CrNb10VAsTe15 (Pm) / r2SCAN / shear modulus 33 GPa / Young's modulus 83 GPa
ZrVN (P4/nmm) / r2SCAN / shear modulus 145 GPa / Young's modulus 360 GPa
Lu2MgHfAs4 (I4/mmm) / r2SCAN / shear modulus 60 GPa / Young's modulus 146 GPa
Mn3Fe10Au3N14 (R-3m) / r2SCAN / shear modulus 62 GPa / Young's modulus 165 GPa
ZnTiTeO6 (P312) / r2SCAN / shear modulus 55 GPa / Young's modulus 147 GPa
ScTi2TaC4 (R-3m) / r2SCAN / shear modulus 185 GPa / Young's modulus 445 GPa
Cd14GeTe16 (I-42m) / r2SCAN+rVV10 / shear modulus 13 GPa / Young's modulus 36 GPa
Gd2Ge2O7 (P1) / r2SCAN / shear modulus 48 GPa / Young's modulus 126 GPa
KNa2Cu3P2 (R-3m) / r2SCAN / shear modulus 25 GPa / Young's modulus 61 GPa
Cs6Li5AlAs2Te2Se2 (Pma2) / r2SCAN+rVV10 / shear modulus 13 GPa / Young's modulus 33 GPa
SnCl2F2 (I4_1/a) / r2SCAN / shear modulus 4 GPa / Young's modulus 10 GPa
Hf5N6 (P-3m1) / r2SCAN / shear modulus 96 GPa / Young's modulus 254 GPa